{"formula": "Ni₅O₆", "sg": "C2/m, no. 12", "xc": "r2SCAN", "incompressibility [GPa]": 171}
{"formula": "ScTi2N3", "sg": "Immm", "case": "(010) surface", "xc": "r2SCAN", "electron work function [eV]": 2.5}
{"formula": "SnBeAsP", "sg": "Cc, no. 9", "case": "(010) facet", "xc": "r²SCAN+rVV10", "surface energy [J/m^2]": 1.0}
{"formula": "Zn4V2O9", "sg": "P21", "xc": "r²SCAN+U", "incompressibility [GPa]": 111}
{"formula": "SnHgK₂Se₄", "sg": "I4̄2m, no. 121", "xc": "Boltzmann equation in r²SCAN+rVV10", "off-diagonal share of the lattice thermal conductivity at 300 K from r2SCAN Boltzmann transport [%]": 13.98, "r2SCAN Boltzmann-transport lattice thermal conductivity anisotropy (highest/lowest direction) at 300 K": 2.24, "r2SCAN BTE phonon thermal conductivity κ_ph in the direction of poorest heat conduction at 300 K [W m⁻¹ K⁻¹]": 0.57, "mean ratio of phonon line width to phonon frequency at 300 K (DFT-BTE, r2SCAN) [%]": 5.36, "directionally averaged lattice thermal conductivity κ_L at 300 K from the r2SCAN phonon BTE [W m⁻¹ K⁻¹]": 0.81}
{"formula": "Al₂Ba₃Ge₃", "sg": "Cmcm, no. 63", "xc": "r2SCAN", "ΔE_f [eV/atom]": -0.6}
{"formula": "Al₃IrSc₃Ge₂", "sg": "P6̄2m, no. 189", "xc": "r2SCAN", "ΔE_f [eV/atom]": -1.0}
{"formula": "MnSmSi₂", "sg": "Cmcm, no. 63", "case": "(061) facet", "xc": "r2SCAN", "electron work function [eV]": 3.9}
{"formula": "GaInAg₂S₄", "sg": "I4̄, no. 82", "xc": "r²SCANh", "magnetic moment [μB/atom]": 0.0}
{"formula": "GaPd₂La", "sg": "Pnma, no. 62", "xc": "r2SCAN", "ΔE_f [eV/atom]": -0.9}
{"formula": "Ti₆ON", "sg": "P3̄1c, no. 163", "xc": "r²SCAN with the coupling to phonons", "γ (r2SCAN) [mJ/(mol K²)]": 11.27}
{"formula": "MoLaO₄", "sg": "I4₁/a, no. 88", "xc": "r2SCAN", "ΔE_f [eV/atom]": -2.9}